DFT results

DFT-r2SCAN gives Fe2Sn13 (space group No. 2) a maximum local magnetic moment of 1.86 Bohr magnetons, a μ0M of 0.00 T, a magnitude of the spin polarization at the Fermi level of 0.00 % and an energy gain of the FM state over the most stable alternative spin configuration of -5 meV per magnetic atom.
r2SCAN+U predicts that ZnNi2GeO5 (space group No. 63) has a maximum local magnetic moment of 1.67 Bohr magnetons, a μ0M of 0.13 T and an energy gain of the FM state over the most stable alternative spin configuration of -59 meV per magnetic atom.
r2SCAN+rVV10 predicts that NbCrP3 (space group No. 12) has a maximum local magnetic moment of 1.80 Bohr magnetons, a μ0M of 0.00 T, a magnitude of the spin polarization at the Fermi level of 0.00 % and an energy gain of the FM state over the most stable alternative spin configuration of -30 meV per magnetic atom.
DFT-r2SCAN predicts that TiTa3N6 (space group No. 193) (remark: the magnetic order is undecided) has a maximum local magnetic moment of 0.05 Bohr magnetons, a μ0M of 0.05 T and a magnitude of the spin polarization at the Fermi level of 5 %.
r2SCAN+U gives MnF3 (space group No. 148) a maximum local magnetic moment of 3.94 Bohr magnetons, a μ0M of 0.87 T and an energy gain of the FM state over the most stable alternative spin configuration of 64 meV per magnetic atom. When MnF3 (monoclinic, C2/c) is measured, the ordered moment is 4 μB (for Mn, 4.2 K).
DFT-r2SCAN predicts that BaVSe4 (space group No. 125) (remark: the magnetic order is undecided) has a maximum local magnetic moment of 0.08 Bohr magnetons, a μ0M of 0.03 T and a magnitude of the spin polarization at the Fermi level of 10 %.
r2SCAN+rVV10 predicts that GaCrGeS5 (space group No. 31) has a maximum local magnetic moment of 2.76 Bohr magnetons, a μ0M of 0.00 T and an energy gain of the FM state over the most stable alternative spin configuration of -5 meV per magnetic atom.
DFT-r2SCAN gives SrScO2 (space group No. 11) a maximum local magnetic moment of 0.12 Bohr magnetons, a μ0M of 0.01 T, a magnitude of the spin polarization at the Fermi level of 16 % and an energy gain of the FM state over the most stable alternative spin configuration of 24 meV per magnetic atom.
r2SCAN+rVV10 gives Cr2RuS5 (space group No. 31) (remark: the magnetic order is undecided) a maximum local magnetic moment of 2.71 Bohr magnetons, a μ0M of 0.14 T, a magnitude of the spin polarization at the Fermi level of 38 % and an energy gain of the FM state over the most stable alternative spin configuration of -21.8 meV per magnetic atom.
DFT-r2SCAN predicts that Ag5H2F12 (space group P21/c) (remark: the magnetic order is undecided) has a maximum local magnetic moment of 0.53 Bohr magnetons and a μ0M of 0.05 T.
r2SCAN+U gives YCu3AlTc3O12 (space group No. 148) a maximum local magnetic moment of 1.62 Bohr magnetons and a μ0M of 0.34 T.
DFT-r2SCAN gives Mn3PtGa2 (space group P-6m2) a maximum local magnetic moment of 3.80 Bohr magnetons, a μ0M of 0.00 T, a magnitude of the spin polarization at the Fermi level of 0.00 % and an energy gain of the FM state over the most stable alternative spin configuration of -13 meV per magnetic atom.
r2SCAN+U+rVV10 predicts that RbFe12Si16O48 (space group No. 5) has a maximum local magnetic moment of 3.92 Bohr magnetons, a μ0M of 0.01 T and an energy gain of the FM state over the most stable alternative spin configuration of -38 meV per magnetic atom.
DFT-PBEsol gives Ti3Cr2Mn3C3 (space group No. 123) (remark: the magnetic order is undecided) a maximum local magnetic moment of 1.89 Bohr magnetons, a μ0M of 0.15 T and a magnitude of the spin polarization at the Fermi level of 3 %.
DFT-r2SCAN gives Mn4N3 (space group No. 139) a maximum local magnetic moment of 3.33 Bohr magnetons, a μ0M of 0.13 T, a magnitude of the spin polarization at the Fermi level of 47 % and an energy gain of the FM state over the most stable alternative spin configuration of -198 meV per magnetic atom.
DFT-r2SCAN predicts that FeCuC (space group P-1) (remark: the magnetic order is undecided) has a maximum local magnetic moment of 2.83 Bohr magnetons, a μ0M of 0.93 T, a magnitude of the spin polarization at the Fermi level of 42 % and an energy gain of the FM state over the most stable alternative spin configuration of 0.0 meV per magnetic atom.